Computed values

| Formula | Symmetry | Method | Result |
|---|---|---|---|
| monoclinic CuAg3Cd2Ge2S4Se4 | #5 | PET-OMat-S (machine-learned potential) | VRH shear modulus G 17.61 GPa; aggregate Young's modulus Y (VRH) 47.47 GPa; highest Γ-point phonon frequency of the simulation cell 329.4 cm^-1; mixing enthalpy with respect to Fmm2 Cu2CdGeS2Se2 and Fmm2 Ag2CdGeS2Se2 4.908 meV per atom; Poisson's ratio from the Hill-averaged bulk and shear moduli 0.348; longitudinal wave velocity of the polycrystalline aggregate 3.850 km s⁻¹ |
| NbI3Br | C2/m | rVV10 | VRH shear modulus G 9.52 GPa; aggregate Young's modulus Y (VRH) 24.64 GPa; highest Γ-point phonon frequency of the simulation cell 250.9 cm^-1; Poisson's ratio from the Hill-averaged bulk and shear moduli 0.294 |